Calculations on SrSc4Ni5 (P4/mmm, No. 123) with HSE06 (remark: doubtful: it includes the strain energy of another functional's geometry) yield a formation energy of -0.4 eV/atom.
With PBEsol, we obtain for Y5AgSeS3 (Cm, No. 8) a formation energy of -1.7 eV/atom.
With r2SCAN, we obtain for Ca3Pd2In3Ge (P-62m, No. 189) a formation energy of -0.7 eV/atom.
Calculations on RbKC2O2 (Cmcm, No. 63) with r2SCAN yield a formation energy of -1.0 eV/atom.
With r2SCAN, we obtain for TaMoCo5Pt (Amm2, No. 38) (remark: doubtful: it includes the strain energy of another functional's geometry) a formation energy of -0.1 eV/atom.
With SOGGA11, we obtain for Sr4Pt2Pd (R-3m, No. 166) a formation energy of -0.5 eV/atom.
Calculations on Sr3AsBi (Pmmn, No. 59) with r2SCAN yield a formation energy of -1.2 eV/atom.
With MS-PBEl, we obtain for AgSO4 (I-4, No. 82) (remark: doubtful: it includes the strain energy of another functional's geometry) a formation energy of -0.8 eV/atom.